{"compound": "V₄Cu₃NaO₁₂", "space_group": "Im-3", "method": "r2SCAN", "magnon energy bandwidth [meV]": 505}
{"compound": "Sr6Mn5O15", "space_group": "R32", "method": "r2SCAN", "magnon energy bandwidth [meV]": 73, "maximum spin-wave velocity [km/s]": 17}
{"compound": "InCrZr₂", "space_group": "P4/mmm", "method": "r2SCAN", "magnon energy bandwidth [meV]": 275}
{"compound": "CuCo₅Sc₆", "space_group": "Immm", "method": "r2SCAN", "magnon energy bandwidth [meV]": 562}
{"compound": "Co₂CrTi₃", "space_group": "Cmmm", "method": "r2SCAN", "magnon energy bandwidth [meV]": 632, "spin-wave exchange stiffness D [meV Å²]": 1360, "A_exch [pJ/m]": 15}